Relaxed structures from a DFT study of interstitial H near the interface of Al2O3 on cation-terminated In0.5Ga0.5As(001)

They can include metastable forms and reference structures, such as a clean host or a free molecule. Learned potentials proposed many of the starting structures, and made any amorphous part.

A periodic cell (Al58As48Ga28H3In28O98, net moment 1 μB), relaxed in r2SCAN:
263
Lattice="11.849 0 0 0 11.7451 0 0.4268 0.5867 31.418" pbc="T T T"
In 6.551 5.629 0.029
In 0.473 0.116 0.065
Ga 9.116 3.139 0.105
O 7.899 10.605 0.13
Ga 2.68 3.319 0.244
In 11.451 6.609 0.276
In 6.152 0.069 0.455
Ga 2.926 9.18 0.865
Ga 8.995 9.284 0.852
As 4.399 4.753 1.51
As 7.663 1.823 1.655
As 10.273 4.72 1.662
As 7.55 7.48 1.743
As 1.694 1.678 1.822
As 1.565 7.478 1.83
As 10.564 10.792 1.885
As 4.441 10.643 2.006
In 0.066 3.228 3.122
In 5.938 3.281 3.075
Ga 9.037 0.38 3.222
Ga 3.124 6.093 3.187
Ga 8.899 6.088 3.242
In 6.016 8.974 3.283
In 0.098 9.127 3.315
Ga 3.021 0.362 3.392
As 1.708 4.648 4.625
As 7.652 10.556 4.615
As 4.475 1.814 4.71
As 10.323 1.853 4.71
As 7.533 4.646 4.686
As 4.348 7.605 4.727
As 10.308 7.589 4.666
As 1.699 10.563 4.787
In 6.049 0.26 6.121
In 0.109 6.142 6.099
Ga 8.97 9.092 6.123
In 11.901 0.324 6.161
Ga 3.054 3.232 6.152
Ga 8.934 3.246 6.176
In 5.989 6.15 6.169
Ga 3.037 9.093 6.221
As 7.598 1.748 7.627
As 1.682 1.775 7.617
As 4.393 4.686 7.636
As 10.336 4.71 7.596
As 1.653 7.613 7.629
As 7.593 7.651 7.604
As 4.428 10.575 7.619
As 10.313 10.563 7.604
Ga 3.045 0.293 9.07
Ga 8.963 0.284 9.082
In 6.002 3.221 9.099
In 11.918 3.237 9.083
Ga 3.023 6.149 9.079
Ga 8.977 6.183 9.051
In 5.992 9.098 9.1
In 11.893 9.089 9.084
As 10.326 1.759 10.543
As 7.621 4.725 10.523
As 4.391 7.596 10.537
As 1.651 10.573 10.515
As 4.399 1.752 10.555
As 1.651 4.718 10.557
As 10.319 7.61 10.572
As 7.592 10.571 10.55
Ga 2.983 9.059 11.944
In 6.037 0.326 12.032
In 11.922 0.291 12.017
Ga 3.02 3.235 11.985
Ga 8.983 3.268 11.993
In 6.019 6.164 12.02
Ga 8.925 9.076 12.004
In 11.922 6.162 12.078
As 4.373 10.518 13.34
As 4.417 4.668 13.447
As 10.27 10.563 13.43
As 1.644 1.811 13.461
As 7.619 1.858 13.476
As 10.35 4.662 13.548
As 7.58 7.631 13.53
As 1.653 7.671 13.533
Ga 3.051 12.008 14.747
Ga 8.978 0.344 14.88
Ga 3.053 6.121 14.893
In 5.935 9.162 14.912
In 5.956 3.225 15.002
Ga 8.963 6.134 14.986
In 11.769 9.083 14.964
In 11.939 3.21 15.093
As 1.589 10.685 16.214
As 4.5 1.47 16.316
As 7.398 10.846 16.281
As 1.809 4.689 16.447
As 4.431 7.578 16.39
As 10.391 1.576 16.508
As 7.655 4.574 16.502
As 10.259 7.607 16.527
Ga 2.752 8.977 17.47
Ga 8.694 9.221 17.459
Ga 3.083 2.896 17.599
In 6.423 6.496 17.722
Ga 8.891 2.826 17.987
In 11.978 6.055 18.046
In 0.477 0.466 18.053
O 1.472 7.788 18.189
In 6.059 0.408 18.288
O 7.359 8.209 18.366
O 1.648 2.147 18.607
O 7.86 1.506 18.916
O 4.351 3.326 18.954
H 9.635 3.733 19.01
O 2.705 9.924 19.11
O 8.722 10.201 19.145
H 2.467 5.421 19.522
O 4.292 0.681 19.605
O 3.35 5.904 19.636
Al 1.196 8.649 19.683
Al 7.194 9.329 19.743
O 5.674 10.231 19.659
O 1.034 4.729 19.822
Al 4.718 4.774 19.817
O 6.037 5.932 19.764
O 11.413 9.325 19.828
O 11.686 11.772 19.974
Al 1.238 2.993 20.098
Al 3.964 10.741 20.096
Al 10.192 10.683 20.118
Al 4.41 2.207 20.595
O 12.008 7.14 20.634
Al 8.058 1.481 20.732
O 11.531 2.567 20.798
O 6.316 2.194 20.892
O 2.392 8.328 20.987
O 9.628 0.552 21.112
O 2.684 2.938 21.13
Al 3.199 6.848 21.147
O 7.251 8.248 21.187
Al 0.567 5.599 21.276
O 4.848 4.031 21.405
Al 6.291 6.74 21.363
Al 11.007 8.44 21.411
O 8.61 3.12 21.489
O 9.604 9.676 21.5
Al 11.467 0.884 21.622
O 3.214 10.648 21.801
Al 10.345 3.329 21.92
Al 6.783 3.675 21.919
O 7.398 11.91 21.897
O 4.67 6.942 22.026
O 2.228 5.685 22.08
O 4.365 1.204 22.191
O 11.013 4.972 22.169
O 7.02 5.441 22.329
O 1.293 0.955 22.381
Al 3.142 4.068 22.493
O 9.908 7.446 22.467
Al 8.499 8.61 22.517
O 0.391 9.143 22.529
Al 2.208 9.29 22.48
Al 6.047 1.067 22.609
Al 9.039 11.472 22.785
Al 2.918 12.13 22.818
O 10.913 11.497 23.059
O 11.058 2.364 23.233
O 6.577 2.685 23.359
Al 10.332 6.064 23.458
O 1.647 3.764 23.622
O 2.925 8.115 23.647
O 4.221 4.754 23.735
O 8.561 9.986 23.717
Al 1.083 2.077 23.792
O 7.621 7.692 23.827
Al 11.869 10.29 23.849
O 8.88 1.168 23.928
Al 3.822 6.556 23.885
Al 7.362 5.98 24.021
O 1.854 10.367 24.097
O 9.027 5.176 24.213
O 2.842 1.323 24.353
O 11.796 6.381 24.421
O 6.223 12.191 24.371
Al 7.383 1.764 24.603
Al 1.21 5.116 24.744
O 5.297 6.808 24.79
Al 10.353 1.666 24.873
Al 8.191 8.939 25.119
Al 2.444 9.004 25.114
O 12.129 1.435 25.219
O 6.873 4.797 25.234
O 11.059 9.567 25.235
Al 5.115 4.665 25.269
O 2.655 5.95 25.273
O 6.378 9.537 25.41
O 9.499 7.567 25.551
Al 8.598 4.135 25.701
Al 11.438 7.785 25.705
O 10.285 3.349 25.769
Al 3.736 1.475 25.883
Al 5.423 8.16 25.934
Al 6.111 11.223 25.853
O 4.69 3.03 25.975
O 7.874 2.521 26.064
O 1.279 8.319 26.214
O 3.758 8.771 26.241
O 9.781 0.493 26.26
O 1.067 4.304 26.318
O 4.605 11.807 26.531
O 8.62 9.695 26.71
Al 10.311 10.507 26.703
Al 0.774 1.047 26.836
O 4.573 5.354 26.924
Al 2.656 5.102 27.037
O 11.177 6.572 27.044
O 2.429 1.496 27.116
Al 11.447 3.66 27.093
Al 9.411 6.652 27.057
O 6.612 7.466 27.101
O 12.131 11.173 27.064
O 8.776 5.033 27.249
O 6.978 12.052 27.201
Al 8.496 1.269 27.361
Al 2.627 8.096 27.611
Al 4.897 3.656 27.75
O 11.58 2.063 27.864
O 1.948 6.451 27.991
Al 7.657 8.829 28.049
Al 5.638 6.326 28.146
O 3.14 3.805 28.214
O 10.847 9.449 28.211
O 4.198 7.555 28.412
O 6.078 9.704 28.443
Al 5.444 12.098 28.356
O 4.945 2.084 28.478
O 8.852 2.657 28.533
O 6.315 4.604 28.476
Al 12.135 6.204 28.451
O 8.896 7.456 28.473
Al 12.234 10.416 28.625
Al 8.061 4.212 28.72
O 11.771 4.493 28.687
O 1.98 9.52 28.696
Al 3.109 1.947 28.76
O 9.262 12.038 28.809
O 3.735 11.893 29.137
Al 10.576 1.415 29.224
Al 5.216 8.562 29.441
Al 10.019 8.472 29.467
O 8.459 9.495 29.53
O 11.458 7.184 29.68
O 11.766 11.773 29.72
O 6.211 7.111 29.756
Al 3.044 10.471 29.768
Al 8.101 11.156 29.79
O 6.544 12.022 29.829
O 1.742 2.129 29.911
Al 0.66 3.535 30.023
O 8.358 4.748 30.431
O 10.913 2.676 30.569
O 4.197 9.379 30.59
H 4.144 3.254 30.69
O 1.51 4.657 31.06
O 10.482 8.816 31.184
O 2.153 10.784 31.248

A periodic cell (Al58As48Ga28H3In28O98, charge -1), relaxed in r2SCAN:
263
Lattice="11.849 0 0 0 11.7451 0 0.4268 0.5867 31.418" pbc="T T T"
In 6.531 5.648 0.027
In 0.468 0.132 0.07
Ga 9.101 3.153 0.104
O 7.877 10.613 0.139
Ga 2.672 3.327 0.25
In 11.438 6.621 0.277
In 6.137 0.086 0.467
Ga 2.912 9.191 0.864
Ga 8.98 9.295 0.854
As 4.394 4.758 1.518
As 7.659 1.832 1.662
As 10.267 4.728 1.663
As 7.543 7.485 1.748
As 1.693 1.683 1.831
As 1.557 7.484 1.831
As 10.557 10.797 1.886
As 4.431 10.646 2.012
In 0.062 3.235 3.128
In 5.936 3.289 3.086
Ga 9.034 0.384 3.229
Ga 3.118 6.099 3.193
Ga 8.895 6.093 3.247
In 6.011 8.979 3.29
In 0.092 9.133 3.321
Ga 3.017 0.363 3.404
As 1.709 4.649 4.631
As 7.652 10.557 4.62
As 4.477 1.812 4.717
As 10.325 1.853 4.715
As 7.536 4.648 4.694
As 4.35 7.603 4.732
As 10.309 7.589 4.672
As 1.698 10.56 4.796
In 6.052 0.258 6.135
In 0.112 6.141 6.112
Ga 8.972 9.091 6.135
In 11.903 0.323 6.175
Ga 3.057 3.23 6.163
Ga 8.94 3.244 6.186
In 5.991 6.149 6.182
Ga 3.04 9.088 6.232
As 7.608 1.743 7.634
As 1.69 1.769 7.626
As 4.402 4.678 7.645
As 10.345 4.703 7.605
As 1.665 7.602 7.64
As 7.599 7.647 7.614
As 4.437 10.564 7.627
As 10.318 10.557 7.614
Ga 3.054 0.281 9.083
Ga 8.973 0.28 9.102
In 6.015 3.213 9.115
In 11.928 3.23 9.102
Ga 3.037 6.136 9.101
Ga 8.987 6.176 9.067
In 5.999 9.089 9.122
In 11.901 9.078 9.094
As 7.637 4.713 10.534
As 1.662 10.557 10.52
As 4.416 1.734 10.559
As 10.337 1.753 10.56
As 1.669 4.699 10.574
As 4.409 7.578 10.558
As 10.338 7.593 10.579
As 7.604 10.562 10.562
In 11.936 0.275 12.031
Ga 3.046 3.211 12.006
Ga 9 3.266 12.026
Ga 2.986 9.036 11.963
Ga 8.949 9.067 12.014
In 6.048 0.312 12.056
In 6.041 6.142 12.053
In 11.936 6.14 12.103
As 4.379 10.497 13.345
As 10.297 10.545 13.44
As 1.672 1.774 13.469
As 7.633 1.844 13.49
As 4.435 4.644 13.466
As 1.664 7.649 13.549
As 7.633 7.605 13.533
As 10.37 4.647 13.581
Ga 3.066 11.975 14.787
Ga 8.989 0.315 14.892
Ga 3.035 6.064 14.925
In 5.964 9.126 14.883
In 5.968 3.202 15.037
In 11.75 9.025 14.996
In 12 3.2 15.108
Ga 9.042 6.169 15.055
As 1.601 10.614 16.234
As 4.49 1.46 16.347
As 7.392 10.816 16.262
As 4.479 7.538 16.356
As 10.416 1.548 16.512
As 7.694 4.559 16.505
As 1.765 4.726 16.529
As 10.361 7.569 16.654
Ga 8.711 9.174 17.407
Ga 2.96 9.062 17.501
Ga 3.051 2.925 17.601
In 6.437 6.454 17.753
Ga 8.813 2.721 17.973
In 0.5 0.407 18.061
In 11.258 5.091 18.1
O 1.679 7.699 18.213
In 6.051 0.357 18.28
H 2.257 6.922 18.434
O 7.364 8.19 18.355
O 1.631 2.103 18.616
O 7.811 1.408 18.932
O 4.319 3.354 18.943
O 3.085 9.996 19.017
H 9.501 3.568 19.088
O 8.754 10.169 19.092
O 3.44 6.103 19.509
O 4.362 0.726 19.634
Al 0.951 8.281 19.714
Al 7.262 9.306 19.736
O 5.833 10.324 19.729
O 0.816 4.604 19.842
Al 4.612 4.86 19.761
O 6.112 5.839 19.773
O 11.338 9.211 19.792
O 11.687 11.665 19.979
Al 1.209 2.933 20.116
Al 10.169 10.629 20.096
Al 4.111 10.791 20.146
Al 4.411 2.267 20.574
Al 8.034 1.473 20.739
O 11.895 7.056 20.692
O 11.499 2.465 20.825
O 6.31 2.237 20.909
O 2.285 8.328 20.9
Al 3.194 6.862 21.023
O 9.603 0.505 21.098
O 2.654 2.914 21.132
O 7.238 8.219 21.185
Al 0.561 5.519 21.274
Al 6.256 6.718 21.335
O 4.789 4.071 21.364
O 8.609 3.106 21.503
Al 10.927 8.409 21.453
O 9.556 9.636 21.481
Al 11.457 0.8 21.594
O 3.242 10.64 21.804
Al 10.343 3.286 21.935
Al 6.77 3.707 21.904
O 7.379 11.954 21.942
O 2.231 5.691 22.014
O 4.634 6.976 22.004
O 4.347 1.232 22.196
O 10.993 4.935 22.198
O 1.267 0.924 22.391
Al 3.139 4.088 22.442
O 6.991 5.458 22.352
Al 2.169 9.289 22.407
O 9.852 7.427 22.512
Al 8.447 8.602 22.533
O 0.341 9.137 22.514
Al 6.022 1.122 22.616
Al 9.006 11.499 22.799
Al 2.91 12.131 22.811
O 10.88 11.488 23.054
O 11.046 2.39 23.289
O 6.565 2.732 23.367
Al 10.313 6.03 23.463
O 1.635 3.774 23.599
O 2.88 8.117 23.594
O 4.204 4.77 23.706
O 8.538 9.997 23.713
Al 1.056 2.083 23.781
Al 3.815 6.575 23.795
Al 11.848 10.289 23.841
O 7.582 7.714 23.864
O 8.87 1.187 23.954
Al 7.328 5.998 24.037
O 1.822 10.363 24.069
O 8.993 5.192 24.244
O 6.198 0.493 24.389
O 2.821 1.317 24.355
O 11.773 6.38 24.425
Al 7.369 1.801 24.603
Al 1.204 5.12 24.725
O 5.262 6.819 24.769
Al 10.343 1.698 24.896
Al 2.417 8.992 25.067
Al 8.174 8.962 25.128
O 12.12 1.455 25.234
O 11.038 9.583 25.236
Al 5.071 4.709 25.254
O 6.836 4.825 25.261
O 2.647 5.958 25.252
O 6.358 9.57 25.419
O 9.479 7.594 25.57
Al 8.565 4.159 25.722
Al 11.413 7.792 25.697
O 10.257 3.372 25.803
Al 3.716 1.497 25.876
Al 5.402 8.178 25.905
Al 6.094 11.257 25.86
O 4.649 3.066 25.972
O 7.848 2.542 26.077
O 1.259 8.33 26.194
O 3.733 8.784 26.205
O 9.769 0.518 26.283
O 1.053 4.322 26.311
O 4.592 11.839 26.548
O 8.603 9.724 26.717
Al 10.299 10.526 26.702
Al 0.765 1.063 26.842
O 4.548 5.387 26.925
Al 2.637 5.127 27.02
O 11.156 6.586 27.049
O 2.417 1.514 27.124
Al 11.442 3.679 27.098
Al 9.391 6.672 27.066
O 6.586 7.496 27.093
O 12.115 11.191 27.068
O 6.965 12.071 27.219
O 8.745 5.06 27.266
Al 8.478 1.294 27.373
Al 2.611 8.123 27.583
Al 4.873 3.686 27.741
O 11.575 2.083 27.877
O 1.934 6.477 27.979
Al 7.64 8.856 28.05
Al 5.613 6.354 28.136
O 3.117 3.832 28.215
O 10.833 9.467 28.216
Al 12.125 6.226 28.447
O 4.178 7.593 28.4
Al 5.43 12.13 28.36
O 4.93 2.116 28.48
O 8.82 2.681 28.546
O 6.287 4.633 28.482
O 8.874 7.479 28.481
O 6.071 9.731 28.461
Al 12.222 10.432 28.625
Al 8.03 4.235 28.728
O 11.767 4.514 28.691
O 1.97 9.543 28.687
Al 3.096 1.975 28.76
O 9.247 12.065 28.83
Al 10.573 1.426 29.232
O 3.724 11.92 29.15
Al 5.198 8.585 29.438
Al 10.003 8.492 29.469
O 8.449 9.518 29.534
O 11.447 7.201 29.681
O 11.76 11.787 29.726
O 6.184 7.13 29.756
Al 3.031 10.492 29.765
Al 8.08 11.177 29.796
O 6.527 12.051 29.841
O 1.733 2.148 29.919
Al 0.652 3.554 30.025
O 8.336 4.767 30.441
O 10.904 2.694 30.572
O 4.181 9.397 30.591
H 4.135 3.266 30.694
O 1.502 4.669 31.072
O 10.468 8.828 31.187
O 2.139 10.794 31.248

A periodic cell (Al58As48Ga28H3In28O98, charge +1), relaxed in r2SCAN:
263
Lattice="11.849 0 0 0 11.7451 0 0.4268 0.5867 31.418" pbc="T T T"
In 6.541 5.635 0.019
In 0.482 0.105 0.067
Ga 9.109 3.138 0.104
O 7.908 10.602 0.138
Ga 2.683 3.317 0.248
In 11.444 6.61 0.28
In 6.154 0.061 0.461
Ga 2.929 9.163 0.858
Ga 8.999 9.28 0.863
As 4.4 4.751 1.517
As 7.665 1.817 1.66
As 10.272 4.716 1.664
As 7.551 7.474 1.747
As 1.699 1.672 1.826
As 1.564 7.47 1.835
As 10.571 10.786 1.894
As 4.439 10.632 2.003
In 0.068 3.225 3.121
In 5.941 3.277 3.077
Ga 9.04 0.376 3.227
Ga 3.123 6.089 3.193
Ga 8.9 6.081 3.245
In 6.017 8.97 3.285
In 0.105 9.121 3.323
Ga 3.026 0.355 3.394
As 1.706 4.644 4.636
As 7.654 10.551 4.624
As 4.479 1.809 4.717
As 10.326 1.852 4.716
As 7.536 4.639 4.694
As 4.351 7.603 4.734
As 10.312 7.582 4.675
As 1.706 10.559 4.797
In 6.054 0.257 6.129
In 0.111 6.138 6.114
Ga 8.976 9.087 6.128
In 11.906 0.323 6.161
Ga 3.056 3.228 6.156
Ga 8.938 3.241 6.182
In 5.993 6.148 6.169
Ga 3.046 9.093 6.229
As 7.605 1.742 7.643
As 1.686 1.77 7.628
As 4.397 4.688 7.643
As 10.335 4.703 7.617
As 1.664 7.612 7.643
As 7.597 7.644 7.615
As 4.435 10.574 7.638
As 10.32 10.561 7.611
Ga 3.049 0.296 9.08
Ga 8.973 0.275 9.091
In 6.004 3.222 9.099
In 11.923 3.228 9.094
Ga 3.036 6.151 9.089
Ga 8.975 6.179 9.064
In 6.005 9.095 9.109
In 11.905 9.096 9.085
As 7.611 4.722 10.547
As 1.655 10.579 10.539
As 10.337 1.743 10.568
As 4.4 1.762 10.568
As 1.657 4.721 10.563
As 4.408 7.597 10.563
As 10.331 7.612 10.572
As 7.608 10.561 10.572
In 6.042 0.329 12.022
Ga 3.022 3.249 11.989
Ga 8.983 3.256 11.99
Ga 2.999 9.069 11.952
Ga 8.952 9.066 12.013
In 11.931 0.287 12.058
In 6.024 6.163 12.061
In 11.929 6.169 12.073
As 4.383 10.532 13.353
As 1.649 1.845 13.486
As 7.623 1.849 13.483
As 4.39 4.682 13.491
As 10.357 4.659 13.539
As 1.663 7.671 13.539
As 10.294 10.526 13.481
As 7.634 7.614 13.562
Ga 3.066 0.298 14.742
Ga 8.984 0.335 14.876
Ga 3.021 6.139 14.934
In 5.975 9.167 14.88
In 5.959 3.226 14.994
Ga 8.98 6.07 15.016
In 11.817 9.055 15.014
In 11.933 3.247 15.106
As 1.6 10.732 16.216
As 4.494 1.505 16.327
As 7.436 10.817 16.285
As 4.487 7.582 16.369
As 10.368 1.61 16.495
As 7.642 4.565 16.526
As 1.72 4.773 16.53
As 10.313 7.526 16.599
Ga 2.892 9.072 17.385
Ga 8.739 9.197 17.482
Ga 3.065 2.939 17.608
In 6.447 6.506 17.749
In 0.42 0.521 18.022
Ga 8.89 2.851 18.001
In 0.257 6.321 18.236
O 1.565 7.976 18.181
In 6.092 0.433 18.268
O 7.398 8.21 18.392
O 1.642 2.146 18.592
O 7.864 1.532 18.926
O 4.34 3.361 18.947
H 9.654 3.753 19.015
O 2.842 10.034 19.08
O 8.771 10.22 19.117
H 2.454 5.389 19.505
O 4.347 0.726 19.597
O 3.308 5.907 19.618
Al 1.386 9.024 19.57
O 5.75 10.282 19.674
O 0.956 4.706 19.75
Al 4.696 4.8 19.826
O 6.017 5.948 19.768
Al 7.25 9.344 19.763
O 11.534 9.356 19.821
O 11.697 11.795 19.966
Al 1.209 2.977 20.079
Al 10.226 10.681 20.125
Al 4.067 10.809 20.135
O 11.744 6.943 20.428
Al 4.411 2.241 20.598
Al 8.044 1.492 20.744
O 11.509 2.571 20.802
O 6.31 2.227 20.904
O 2.273 8.324 20.938
O 9.615 0.532 21.113
O 2.653 2.952 21.106
Al 3.114 6.855 21.128
Al 0.474 5.533 21.244
O 7.238 8.249 21.193
Al 11.024 8.361 21.319
O 4.807 4.037 21.405
Al 6.254 6.759 21.371
O 9.625 9.569 21.398
O 8.598 3.118 21.51
Al 11.461 0.889 21.642
O 3.218 10.623 21.785
Al 6.776 3.692 21.942
O 7.384 11.936 21.911
Al 10.325 3.306 21.951
O 2.133 5.674 22.022
O 4.605 6.941 21.979
O 4.348 1.192 22.178
O 10.987 4.929 22.228
O 6.968 5.459 22.346
O 1.296 0.948 22.376
Al 3.099 4.08 22.476
O 9.932 7.413 22.461
Al 8.537 8.581 22.494
O 0.363 9.054 22.507
Al 2.174 9.271 22.466
Al 6.027 1.082 22.627
Al 9.021 11.511 22.805
Al 2.908 12.105 22.819
O 10.903 11.452 23.017
O 11.055 2.31 23.226
O 6.551 2.696 23.378
Al 10.299 6.056 23.497
O 1.642 3.75 23.623
O 2.904 8.092 23.61
O 4.194 4.758 23.724
O 8.596 9.982 23.668
Al 1.089 2.057 23.802
O 7.649 7.703 23.817
Al 11.825 10.224 23.81
O 8.873 1.185 23.943
Al 3.831 6.56 23.897
O 1.82 10.334 24.049
Al 7.28 6.014 24.055
O 8.972 5.185 24.228
O 2.834 1.281 24.36
O 11.784 6.366 24.435
O 6.213 12.196 24.379
Al 7.368 1.771 24.622
Al 1.204 5.114 24.744
O 5.347 6.845 24.72
Al 10.348 1.678 24.902
Al 8.213 8.947 25.095
Al 2.429 8.984 25.086
O 12.125 1.444 25.231
Al 5.091 4.569 25.25
O 6.833 4.777 25.239
O 11.049 9.554 25.232
O 2.649 5.961 25.26
O 6.398 9.545 25.387
O 9.506 7.558 25.547
Al 8.576 4.144 25.704
Al 11.433 7.772 25.71
O 10.281 3.364 25.765
Al 3.722 1.427 25.896
Al 5.438 8.171 25.908
Al 6.114 11.217 25.861
O 4.678 2.974 25.971
O 7.871 2.525 26.076
O 1.276 8.315 26.203
O 3.758 8.752 26.195
O 9.776 0.496 26.265
O 1.073 4.298 26.315
O 4.599 11.77 26.54
O 8.624 9.697 26.694
Al 10.314 10.506 26.704
Al 0.765 1.042 26.847
O 4.569 5.328 26.879
Al 2.654 5.095 27.036
O 2.422 1.475 27.128
Al 11.448 3.664 27.096
Al 9.408 6.648 27.058
O 11.174 6.562 27.052
O 6.616 7.459 27.073
O 12.122 11.166 27.06
O 6.976 12.053 27.202
O 8.759 5.035 27.251
Al 8.493 1.27 27.374
Al 2.627 8.09 27.589
Al 4.894 3.639 27.749
O 11.571 2.064 27.864
O 1.947 6.448 27.982
Al 7.657 8.831 28.035
Al 5.638 6.316 28.113
O 3.143 3.797 28.21
O 10.844 9.444 28.21
O 4.202 7.545 28.374
O 6.068 9.698 28.416
Al 5.445 12.078 28.366
O 4.944 2.068 28.477
O 8.842 2.657 28.541
O 6.303 4.598 28.463
Al 12.136 6.202 28.458
O 8.891 7.46 28.466
Al 12.234 10.408 28.623
Al 8.05 4.211 28.723
O 11.778 4.49 28.689
O 1.983 9.513 28.678
Al 3.11 1.935 28.769
O 9.265 12.038 28.814
O 3.735 11.883 29.147
Al 10.581 1.411 29.233
Al 5.212 8.55 29.418
Al 10.013 8.47 29.467
O 8.451 9.495 29.521
O 6.207 7.101 29.732
O 11.455 7.183 29.683
O 11.773 11.768 29.717
Al 3.042 10.456 29.763
Al 8.11 11.155 29.8
O 6.546 12.005 29.835
O 1.74 2.124 29.915
Al 0.66 3.532 30.031
O 8.347 4.748 30.433
O 10.911 2.675 30.572
O 4.194 9.357 30.577
H 4.144 3.252 30.691
O 1.512 4.654 31.066
O 10.475 8.816 31.184
O 2.15 10.763 31.243
